DFT results

decomposition of adsorbed RhCl(PF3)2 to adsorbed RhCl(PF3) and adsorbed PF3 on Rh(211) with 5.6 preadsorbed Al atoms per nm², simulation cell of 1.78 nm² in the surface plane by harmonic transition-state theory on RPBE//rev-vdW-DF2 (remark: may be too fast, as any rise to the separated fragments isn't counted) -> log10 of the reaction probability per collision from the gas (300 °C) 0.0
step Mo(C6H6)(CO)3* → Mo(cyclo[CCHCHCHCHCH])(CO)3* + H* on Mo(110) at a CO precoverage of 9.1 × 10¹⁴ cm⁻², simulation cell of 1.75 nm² in the surface plane by harmonic transition-state theory on r²SCAN+rVV10//rev-vdW-DF2 (remark: the same calculation in rev-vdW-DF2 missed its lab check on clean surfaces' barriers; the barrier may be too high, as the path starts above the reactants' lowest state; any barrier to entering the layer is left out; may be too fast, as any rise to the separated fragments isn't counted) -> log10 of the reaction probability per collision from the gas (300 °C, if the layer doesn't block it) 0.0
HCHO(ads) → HCO(ads) + H(ads) on acetylacetonate-covered Ir(111) (3.1 ligands/nm²), 1.61 nm² cell, acac: acetylacetonate by harmonic transition-state theory on rev-vdW-DF2 (remark: this method missed its lab check on clean surfaces' barriers; the layer has a lower arrangement that the search missed; the layer rearranges into a higher form than its reference, and a lower one may exist; the search may have missed a lower arrangement of the layer; any barrier to entering the layer is left out; the saddle is mainly another motion than the bond's breaking) -> log10 of the reaction probability per collision from the gas (300 °C, if the layer doesn't block it) 0.0
reaction HCOOH* → HCO* + OH* on Ru(0001) precovered with 3.1 Me-amd per nm², 1.59 nm² cell, Me-amd: N,N'-dimethylacetamidinate by harmonic transition-state theory on RPBE//rev-vdW-DF2 (remark: any barrier to entering the layer is left out) -> log10 of the reaction probability per collision from the gas (300 °C, if the layer doesn't block it) -19.8